Y interstitial in a-Ru₇₀Ta₃₀, initially placed in the largest voids and relaxed, averaged over sites by r2SCAN (remark: a learned potential made the glass) → Bader charge of Y at its equilibrium site 1.54 e, Bader volume of Y at its equilibrium site 13.5 Å3, m_Y at the local minimum 0 Bohr magnetons, separation of the yttrium atom from its closest neighbor in the relaxed state 2.68 Å
hydroxylated (111) surface of bixbyite-type Y₂O₃ with a bridging OH coverage of 3.1 nm⁻², surface Y atom (bonded to 5 O, and to Cl of the adsorbate; 1.5 Å below the adsorbate-free surface's top heavy atom) beside reacted MoO2Cl2 (split into ClMoO2 (on O and Y) and Cl (on Y)), surface coverage 0.52 nm⁻² by r2SCAN on r2SCAN+rVV10 geometries (remark: other products may be lower) → ground-state QTAIM charge of Y 2.18 e, q_Bader(Y) with the core hole (hole charge included) 2.48 e
aluminum nitride AlN, Y_Al–Va_Al center, charge -3, atom: Y with 5 N at 2.08 to 2.48 Å, part of the defect by r2SCAN → Y Bader charge q (ground state) 1.98 e